Formula & Symmetry & Theory & Result \\
\hline
AlBa$_2$Sn$_3$ & Cm & r2SCAN meta-GGA & occupation n_5p per Ba atom 6.0; centre of gravity of the occupied Ba 5p states with respect to the Fermi energy -14.02 eV; occupation n_3p per Al atom 2.5; centre of gravity of the occupied Al 3p states with respect to the Fermi energy -2.53 eV; occupation n_5s per Sn atom 1.5; centre of gravity of the occupied Sn 5s states with respect to the Fermi energy -7.51 eV \\
CuGa$_6$ & Cmcm & r2SCAN meta-GGA & occupation n_3d per Cu atom 9.7; centre of gravity of the occupied Cu 3d states with respect to the Fermi energy -3.80 eV; occupation n_4s per Ga atom 1.1; centre of gravity of the occupied Ga 4s states with respect to the Fermi energy -5.88 eV; occupation n_4p per Ga atom 2.0; centre of gravity of the occupied Ga 4p states with respect to the Fermi energy -4.12 eV \\
GaLaSnY & Amm2 & r2SCAN meta-GGA & occupation n_5p per Sn atom 2.9; centre of gravity of the occupied Sn 5p states with respect to the Fermi energy -2.19 eV \\
GeInIrO$_6$ & P$\bar{3}$1c & r2SCAN meta-GGA & occupation n_4p per Ge atom 0.9; Ge 4p-band center vs. VBM (occupied states) -5.90 eV; occupation n_5d per Ir atom 6.4; Ir 5d-band center vs. VBM (occupied states) -4.15 eV; occupation n_2p per O atom 4.9; O 2p-band center vs. VBM (occupied states) -4.09 eV \\
Fe$_3$IrNi$_2$ & Cmmm & r2SCAN meta-GGA & occupation n_3d per Fe atom 6.6; centre of gravity of the occupied Fe 3d states with respect to the Fermi energy -3.13 eV; occupation n_3d per Ni atom 8.8; centre of gravity of the occupied Ni 3d states with respect to the Fermi energy -2.31 eV; occupation n_5d per Ir atom 8.1; centre of gravity of the occupied Ir 5d states with respect to the Fermi energy -3.43 eV \\
Cl$_{16}$Cu$_3$Mn$_5$ & Cm & r2SCAN+U & occupation n_3d per Cu atom 9.4; Cu 3d-band center vs. VBM (occupied states) -2.58 eV; occupation n_3d per Mn atom 5.2; Mn 3d-band center vs. VBM (occupied states) -3.06 eV; occupation n_3p per Cl atom 5.6; Cl 3p-band center vs. VBM (occupied states) -2.86 eV \\
Pd4As3Se5 & R3 & r2SCAN meta-GGA & occupation n_4d per Pd atom 9.0; centre of gravity of the occupied Pd 4d states with respect to the Fermi energy -3.71 eV; occupation n_4s per As atom 1.8; centre of gravity of the occupied As 4s states with respect to the Fermi energy -11.10 eV; occupation n_4p per As atom 3.2; centre of gravity of the occupied As 4p states with respect to the Fermi energy -3.99 eV \\
F$_8$LuNaZn$_2$ & I422 & r2SCAN meta-GGA & occupation n_5d per Lu atom 0.9; Lu 5d-band center vs. VBM (occupied states) -3.43 eV; occupation n_4f per Lu atom 14; Lu 4f-band center vs. VBM (occupied states) -0.89 eV; occupation n_3d per Zn atom 9.9; Zn 3d-band center vs. VBM (occupied states) -3.41 eV \\
S$_2$TlYb & R$\bar{3}$m & r2SCAN meta-GGA & occupation n_6s per Tl atom 1.8; Tl 6s-band center vs. VBM (occupied states) -3.90 eV; occupation n_6p per Tl atom 0.9; occupation n_5d per Yb atom 1.9; occupation n_4f per Yb atom 13.3; Yb 4f-band center vs. VBM (occupied states) -1.51 eV \\
Co(SO4)F & P-1 & r2SCAN+U & occupation n_2p per F atom 5.7; F 2p-band center vs. VBM (occupied states) -3.21 eV \\
C$_{17}$H$_{17}$N$_3$OS & P$\bar{1}$ & r2SCAN+rVV10 & occupation n_2p per N atom 3.1; N 2p-band center vs. VBM (occupied states) -5.49 eV; occupation n_3p per S atom 3.8; S 3p-band center vs. VBM (occupied states) -3.95 eV \\
scheelite CrErO$_4$ & - & r2SCAN+U & occupation n_5d per Er atom 1.1; Er 5d-band center vs. VBM (occupied states) -4.46 eV; occupation n_3d per Cr atom 3.9; Cr 3d-band center vs. VBM (occupied states) -4.60 eV; occupation n_2p per O atom 4.8; O 2p-band center vs. VBM (occupied states) -3.71 eV \\